First-principles data

r2SCAN on HSE06 geometries gives a complex of an yttrium substitutional on hafnium and a copper interstitial defect in baddeleyite-type HfO2 (charge +1, spin 1/2, about C1 symmetry, nucleus: Cu with 4 O at 1.90 to 1.92 Å and 2 Hf at 2.55 Å, part of the defect and with the most spin) an atomic spin population (Voronoi partitioning) of 0.564 electrons.
PBEsol on HSE06 geometries predicts that a silver substitutional on silicon in zinc-blende CSi (3C polytype, charge 0, spin 3/2, about Td symmetry, nucleus: Si with 4 C at 1.85 to 1.89 Å, 3.12 Å from the atom with the most spin, mean of 12 alike) has an atomic spin population (Voronoi partitioning) of 0.018 electrons.
r2SCAN on HSE06 geometries predicts that a complex of an aluminum substitutional on zirconium and a missing oxygen atom in HfO4Zr (space group #7) (polar orthorhombic phase, Hf and Zr in alternate (001) planes, charge 0, spin 1/2, on the O site with 2 Hf and 2 Zr at a mean 2.19 Å, about C1 symmetry, nucleus: Hf with 6 O at 2.03 to 2.23 Å, 3.52 Å from the atom with the most spin) has an atomic spin population (Voronoi partitioning) of 0.185 electrons.